Calculated properties

rVV10 run on Cd2SSe in P4/nmm finished: computed VBM–CBM gap = 0.0 eV